{"formula": "a-GaZnO (Ga:Zn = 2:1)", "case": "Ga atom (with a share of the trapped electrons; neighbours O at 1.85, 1.86 and 1.86 Å; nearest metal Ga at 2.41 Å; 3.45 Å from the defect) at interstitial H (charge -1; as a hydroxyl; nearest metals Ga at 2.3 Å, Zn at 2.5 Å, Ga at 2.7 Å, Zn at 2.8 Å and Ga at 2.9 Å)", "xc": "r2SCAN", "remark": "such values missed their lab check; a learned potential made the glass; metals trap two of the electrons", "quadrupole interaction constant C_Q of the ⁷¹Ga nucleus [MHz]": 12.5, "quadrupole asymmetry parameter η": 0.63}